First-principles data

Q: What does RPBE//rev-vdW-DF2 give for HN(CH3)2 on the (110) surface of tungsten (remark: the same calculation in rev-vdW-DF2 missed its lab check)?
A: The chemisorption or physisorption energy (negative if bound) is -0.56 eV and the E_f [CH4(g)/NH3(g)/H2(g) reference] is 1.63 eV.

Task: estimate the rev-vdW-DF2 with HSE06 band edges result for Sb at the Te position (Sb_Te) in zinc telluride (ZnTe) [F-43m] (with the pure elements as reservoirs) (remark: not checked against measurements).
Answer: formation energy for EF in the middle of the band gap 0.98 eV and equilibrium charge state for a mid-gap Fermi level -1 e

Task: estimate the transition-state theory on rev-vdW-DF2//r2SCAN+rVV10 result for the reaction Si3H8(g) + H* → Si2H5* + SiH4(g) (exchange with a surface group; the molecule's Si atom gives one of its own H atoms to the leaving group, and takes the surface's) at a surface Si atom on H/Si(110) (1.25 nm² cell) (remark: not checked against measurements).
Answer: log10 r (r in s⁻¹ per free site), from the gas phase at 1 Torr and 400 °C -8.8, log10 r (r in s⁻¹ per free site), from the gas phase at 1 Torr and 600 °C -6.4, log10 r (r in s⁻¹ per free site), from the gas phase at 1 Torr and 800 °C -4.8, log10 r (r in s⁻¹ per free site), from the gas phase at 1 Torr and 1000 °C -3.8, log k (base 10, s⁻¹) referenced to the adsorbed state, T = 400 °C 0.2 and log k (base 10, s⁻¹) referenced to the adsorbed state, T = 600 °C 3.0

Q: What does r2SCAN+rVV10 give for Si-substituted wurtzite AlN (cation-site fraction 6.25%) with compensating cation vacancies (cation-site fraction 2.08%) ((0001) film at 0% biaxial strain, one quasi-random Al44Si3N48 cell) (remark: not checked against measurements)?
A: The ε11^S (static, ⊥ c) is 7.92 and the κ33 (static, fixed strain) is 9.31.

Task: estimate the rev-vdW-DF2//r2SCAN+rVV10 result for the etch reaction ZnF2(s) + C2H6(g) → ZnF(C2H5)(g) + HF(g) of ZnF2 (bulk) [P42/mnm] (remark: only r2SCAN+rVV10 has a lab check's verdict).
Answer: energy of the overall reaction per atom removed 2.80 eV

Q: What does HSE06 + Boltzmann transport with a constant mean free path give for klockmannite CuSe [P63/mmc] (r2SCAN structure) (remark: not checked against measurements)?
A: The [ρ(B) − ρ(0)]/ρ(0) (orbital, B ⊥ J, mean of three axes, Bλ = 100 T nm) is 0.88 %, the [ρ(B) − ρ(0)]/ρ(0) (orbital, B ⊥ J, mean of three axes, Bλ = 1000 T nm) is 31 %, the orbital LMR at B × MFP = 100 T nm (mean of three axes) is 0.37 % and the orbital LMR at B × MFP = 1000 T nm (mean of three axes) is 4.3 %.

Q: What does r2SCAN+rVV10 give for one H2O molecule in amorphous-phase TiO2 (remark: not checked against measurements; a learned potential made the glass; for the intact gas, which may also react with the glass)?
A: The median over 5 cells of the minimum solution energy (relative to the free gas, negative if bound) is -0.79 eV and the incorporation energy with zero-point correction at the most stable site (from the free gas, negative if exothermic, median over 5 cells) is -0.67 eV.

Q: What does B2GP-PLYP-D3(BJ)//ωB97X-D3(BJ) give for the gas-phase dissociative electron attachment e⁻ + MoCl2 → MoCl⁻ + Cl (remark: not checked against measurements; a ground state's spin is unsure)?
A: The thermochemical onset at 0 K is 2.88 eV.

Task: estimate the ωB97M-V//ωB97X-D3(BJ) result for the gas-phase dissociation FeI2(CO)3⁺ (rearranged) → FeI2(CO)2⁺ (rearranged) + CO (remark: not checked against measurements; a ground state's spin is unsure; spin-contaminated; lacks the spin-orbit correction).
Answer: reaction energy for dissociation at 0 K 0.19 eV

Q: What does PBEsol give for Hf0.5Zr0.5O2 (Pca2₁) doped with Ti at 12.5% of the cation sublattice ((001) film at +2% biaxial strain, one quasi-random Hf14Zr14Ti4O64 cell) (remark: not checked against measurements)?
A: The mean static dielectric constant at fixed strain is 36.2, the εzz^S (static, z along the film normal) is 37.9, the direction-averaged optical permittivity is 5.55, the low-frequency dielectric constant along [100], the long axis, at constant strain is 26.6, the κ along b (static, fixed strain) is 44.1 and the εc at fixed strain (static, polar axis) is 37.9.

Task: estimate the r2SCAN+rVV10 result for the reaction Zn(OH)2* → Zn vacancy + Zn(OH)2(g) at a top Zn atom (originally bonded to 4 F and 1 O) on fluorinated wurtzite ZnO (10-10) surface with an F coverage of 11.9 nm⁻² (1.34 nm² cell) (remark: not checked against measurements; the surface is metastable, as it has a lower form).
Answer: energy to desorb the etch product 3.27 eV

Task: estimate the RPBE//rev-vdW-DF2 result for CH3C(CH2)(CH3)N on the (110) surface of molybdenum (remark: the same calculation in rev-vdW-DF2 missed its lab check).
Answer: E_f [CH4(g)/NH3(g)/H2(g) reference] 3.08 eV

Q: What does r2SCAN+rVV10 give for O-deficient, Gd-doped monoclinic Hf0.5Zr0.5O2 (P21/c), 6.25% of cation sites holding Gd and 1.56% of O sites empty for charge neutrality (clamped to the polar phase's (001) plane at -2% biaxial strain, in its own lowest orientation, one quasi-random Hf15Zr15Gd2O63 cell)?
A: The CN_eff(Gd) is 6.7, the mean bond length around Gd is 2.272 angstrom, the CN_eff(Hf) is 6.5, the mean bond length around Hf is 2.105 angstrom, the CN_eff(Zr) is 6.5 and the mean bond length around Zr is 2.119 angstrom.

Task: estimate the ωB97X-D3(BJ) result for gaseous ZrCl(NH2)2 (name: diamidochlorozirconium).
Answer: interatomic distance d(Zr-Cl) 2.373 angstrom, Zr–N distance (center to ligand) 2.028 angstrom, angle between the Zr–Cl and Zr–N bonds 122 deg and N-Zr-N bond angle 116 deg

Task: estimate the r2SCAN+rVV10 result for AlCl3 adsorbed on the clean TaC(100) surface (coverage 0.78 per nm², intact) (remark: this method missed its lab check; counts from the monomer, though the vapour can be largely dimers).
Answer: E_slab+ads − E_slab − E_ads,free -2.98 eV

Task: estimate the rev-vdW-DF2 result for S_i within the layer of freestanding monolayer WS2 (2H phase) under a biaxial tensile strain of 2% (remark: the same atoms are lower as another defect; such values missed their lab check).
Answer: transition level ε(+/0) measured from the VBM 0.01 eV, donor ionization energy (+/0) 1.44 eV and charge-state transition energy E(+1/0) on the absolute vacuum scale -5.86 eV

Q: What does r2SCAN with half a core hole give for the O atom (of those within 4 Å) whose 1s level changes most at an O vacancy (charge +2) in InGaZnO4 with an amorphous structure (remark: such values missed their lab check; a learned potential made the glass; some sites include a lasting rearrangement of the glass)?
A: The O K-edge XAS leading-edge position at a cross section of 0.25 Mb, averaged across 64 absorbing sites, with 1 eV broadening and energies calibrated to the measured ZnO peak is 531.78 eV, the O K-edge onset (σ = 0.25 Mb, 1 eV broadening, calibrated to expt. ZnO peak, min. of 64 sites) is 530.65 eV, the 64-site maximum of the O K-shell photoabsorption threshold Eth (0.25 Mb crossing, 1 eV smearing, calibrated to the experimental ZnO peak position) is 533.13 eV, the O K-edge onset std. dev. (1σ, 64 sites) is 0.53 eV, the average O K-edge NEXAFS onset energy (3 sites each bonded to 2 Ga and 2 Zn, 0.25 Mb cross-section criterion, 1 eV broadening, aligned using the experimental ZnO peak) is 531.93 eV and the average O K-edge NEXAFS onset energy (4 sites each bonded to 2 In and 1 Ga, 0.25 Mb cross-section criterion, 1 eV broadening, aligned using the experimental ZnO peak) is 531.36 eV.

Q: What does transition-state theory on ωB97M-V//PBE0-D3(BJ) give for the gas-phase reaction Zn(nBu)Cl → ZnHCl + C4H8 (C4H8: 1-butene) (remark: not checked against measurements)?
A: The log10 of the high-pressure-limit unimolecular rate constant k∞ in s⁻¹ at 200 °C is -9.7, the log10 of the high-pressure-limit unimolecular rate constant k∞ in s⁻¹ at 300 °C is -5.7 and the log10 of the high-pressure-limit unimolecular rate constant k∞ in s⁻¹ at 400 °C is -2.9.

Task: estimate the r²SCAN result for a Si dangling bond (backed by two Ge and one O) near the interface of HfO2/SiO2 on Si0.75Ge0.25(001) strained to Si (0.4 Å into the Si0.75Ge0.25 from interface 4, the lower (001) face of Si0.75Ge0.25 against SiO2, total charge 0, reaction: among the atoms of Si-H + HCl, a step that breaks Si-H, O-H and Hf-Cl and forms Si-Cl and H-H) (remark: one path at one site in one model; a more direct path may be much lower; the products have a lower arrangement; only H's modes are counted, with one too many at the saddle; not checked against measurements).
Answer: ZPE correction to the forward barrier (H) -0.162 eV, ZPE correction to Ea,fwd with D in place of H -0.115 eV, ΔZPE‡_rev (H) -0.014 eV, ΔE_ZPE,rev (D) -0.010 eV, ZPE correction to the reaction energy (H) -0.148 eV and change in reaction energy due to zero-point energy, deuterated -0.105 eV

Q: What does PBE0-D3(BJ)/SMD//B3LYP-D4 give for the aqueous cleavage of the Si-O bond of SiH(OSiH3)2-OSiH3 (a cluster model of hydrogen silsesquioxane) by acid hydrolysis with H3O⁺ (3 further explicit waters, etchant at 1 mol/L, associative path) (remark: this method missed its lab check; probably too high, as the hydronium must stay beside the bond)?
A: The G_rel of the reactant complex (RC) at 25 °C, with the infinitely separated reactants set to zero is 44.4 kJ/mol, the relative Gibbs energy of TS1 (Si-O bond forming and H transfer, 25 °C, separated reactants taken as zero) is 89.0 kJ/mol, the Gibbs free energy of the first intermediate (adduct) relative to the separated reactants at 25 °C is 79.7 kJ/mol, the free energy of intermediate 2 (an adduct) with respect to the isolated reactants at 25 °C is 81.3 kJ/mol, the ΔG(TS2, Si–O cleavage + H transfer) vs. separated reactants at 25 °C is 87.9 kJ/mol and the ΔG of the product complex vs. separated reactants (25 °C) is 52.0 kJ/mol.

Q: What does LAK with a full core hole on r2SCAN geometries give for an O atom (neighbours Zn at 1.96 Å (which has 4 O), Zn at 2.09 Å (5 O), In at 2.16 Å (6 O), In at 2.18 Å (6 O)) in amorphous In-Ga-Zn-O (In:Ga:Zn = 5:1:3) (defect-free, quenched sample 1, 1 eV broadening, energy scale calibrated to ZnO's measured peak) (remark: not checked against measurements; a learned potential made the glass)?
A: The oxygen K-edge photoabsorption cross section at peak 1 of 2 is 1.11 Mb and the σ_peak (O K-edge, 2nd of 2 peaks) is 0.90 Mb.

Q: What does r2SCAN-D4//ωB97X-D3(BJ) give for the dissociative attachment process e + CHF2CHF2 → H⁻ + CHF2CF2 in the gas phase (parent molecule: 1,1,2,2-tetrafluoroethane) (remark: not checked against measurements)?
A: The thermochemical onset at 0 K is 3.45 eV.

Task: estimate the HSE06 on r2SCAN geometries result for F-43m InP with [Si_P] = 1.2×10²¹ cm⁻³ (6.25% of P sites) (periodic array of neutral dopants, at the undoped r2SCAN+rVV10 lattice, no spin-orbit coupling) (remark: not checked against measurements; the mass is rough, as the band is strongly mixed).
Answer: Fermi-surface band velocity as a fraction of the undoped band's, corrected for folding by the dopant superlattice 1.04

Q: What does transition-state theory on r2SCAN+rVV10 give for the reaction [C7H5O2]* + Ru(tmm)(CO)3 → [C7H5O2]Ru(tmm)(CO)2* + CO (Ru(tmm)(CO)3 = tricarbonyl(trimethylenemethane)ruthenium) at a full inhibitor layer of benzoic acid (bound by PhCOOH + OH* → C7H5O2* + H2O; 0.7 per nm²) on methylated amorphous SiO2 as a model for SiOCH, with 2.8 Si–CH3 nm⁻² and 1.4 OH nm⁻² (1.45 nm² cell, gas at 10 Pa) (remark: not checked against measurements; an unconfirmed saddle; one patch of a glass that a learned potential made; the slab may have a lower form; with estimated vibrations)?
A: The log10 of net reaction events per site per second at 150 °C, disregarding competing reactions is -17.4, the log10 of net reaction events per site per second at 250 °C, disregarding competing reactions is -14.2 and the log10 of net reaction events per site per second at 350 °C, disregarding competing reactions is -12.0.